Calculated properties

Within HSE06-D3(BJ)//r²SCAN+rVV10, the reaction O-SiCl3* + OH → O-SiCl2(OH)* + Cl (ligand's substitution by a radical; following O-H* + SiCl4 → O-SiCl3* + HCl; the grafted Si is bonded to one O of the surface) on (101)-oriented alpha-cristobalite SiO$_{2}$ with a silanol number of 4.9 OH/nm2 (all single silanols) (simulation cell of area 1.63 nm²) (remark: not checked against measurements; a barrierless path may exist; a lower path may exist) is found to have an activation energy E$_{a}$ measured from the adsorbed state of 0.11 eV, a relative energy of the TS (separated reactants = 0) of 0.03 eV, a reverse barrier from the adsorbed products of 1.20 eV and an overall barrier height including desorption, max(E$_{j}$ − E$_{i}$) over all states i and later states j of 0.31 eV.
The reaction N-H* + ZrCp(NMe2)3 → N-Zr(C5H5)(NMe2)2* + HNMe2 (first ligand exchange) on Si(100)-(2×1):NH$_{2}$,H (1 NH$_{2}$ + 1 H per dimer, all NH$_{2}$ on one side of the row) (simulation cell of area 1.18 nm²) was studied in rev-vdW-DF2//r²SCAN+rVV10 (remark: r2SCAN+rVV10 missed its lab check on barriers), where its activation energy E$_{a}$ measured from the adsorbed state equals 0.44 eV, its relative energy of the TS (separated reactants = 0) equals -0.26 eV, its reverse barrier from the adsorbed products equals 0.53 eV and its overall barrier height including desorption, max(E$_{j}$ − E$_{i}$) over all states i and later states j equals 0.44 eV.